Fe3Ni6Pd (P21/m) | PBEsol | compression modulus 214 GPa
Na4SiCN4 (C2/m) | PBEsol | compression modulus 41 GPa
ZrMn6AlIn4Sn (P-6m2) | PET-OMat-S (machine-learned potential) | compression modulus 75 GPa
As2BaPt2 (I4/mmm) | MACE-MPA-0 (machine-learned potential) | compression modulus 87 GPa
AgAs2CuIn4Te4 (C222) | r2SCAN | compression modulus 49 GPa
TaNb5Te8 (Pm) | PET-OMat-S (machine-learned potential) | compression modulus 59 GPa
Zn2GaPN4 (I-4) | r2SCAN | compression modulus 200 GPa
Al4Se4TeS (Pmm2) | PET-OMat-S+D3(BJ) (machine-learned potential) | compression modulus 27 GPa
ordered K2SiAs0.5P1.5 (Cm) | r2SCAN | compression modulus 26 GPa
ordered Ta0.5Nb0.5N (Imm2) | SevenNet-l3i5 (machine-learned potential) | compression modulus 282 GPa
Cu2HfSe4Tl2 (C2/m) | PBEsol | compression modulus 46 GPa
ordered In0.6Ga0.4P (I-4m2) | PET-OMAD-S (machine-learned potential) | compression modulus 70 GPa
InNb5 (P4/mmm) | PBEsol | compression modulus 166 GPa
CN3Nb3W (P3m1) | MACE-MPA-0 (machine-learned potential) | compression modulus 357 GPa
CTaW (P-3m1) | HSE06 | compression modulus 309 GPa
Ca6S4SeTe (C2) | PET-OMat-S (machine-learned potential) | compression modulus 50 GPa
Nb3Ta2Zr (P4/mmm) | PET-OMAD-S (machine-learned potential) | compression modulus 135 GPa
Cd3PbSe4 (I-42m) | SOGGA | compression modulus 48 GPa
Al6As5P (R3) | PET-OMAD-S+D3(BJ) (machine-learned potential) | compression modulus 73 GPa
F7InLuSc (Immm) | SevenNet-0 (machine-learned potential) | compression modulus 71 GPa
AlMoPtTiW4 (Pm) | MACE-MPA-0 (machine-learned potential) | compression modulus 279 GPa
As4BiLa5 (I4/mmm) | PBEsol | compression modulus 66 GPa
Se3V2 (P21/m) | r2SCAN | compression modulus 48 GPa
CoRhTaZn (F-43m) | PET-OMat-S (machine-learned potential) (remark: doubtful: the cell is unstable against strain in DFT) | compression modulus 197 GPa
ClCr2F2I5Tl4 (C2/m) | PBEsol | compression modulus 29 GPa
Se6Sn5 (C2/m) | PET-OMAD-S (machine-learned potential) | compression modulus 37 GPa
ordered HfTe1.5Se1.5 (Pm) | r2SCAN+D3(BJ) | compression modulus 38 GPa
AgAl2CuS2Te2 (P1) | r2SCAN | compression modulus 62 GPa
ordered Ba2SrAl0.5Ga0.5O (I4/mmm) | HSE06 | compression modulus 35 GPa
CdSSe4TeZn5 (P3) | SevenNet-l3i5 (machine-learned potential) | compression modulus 54 GPa
ordered Ta0.5Nb0.5As2 (P1) | r2SCAN | compression modulus 139 GPa
AlGaS2Se (Cc) | PET-OMat-S (machine-learned potential) | compression modulus 27 GPa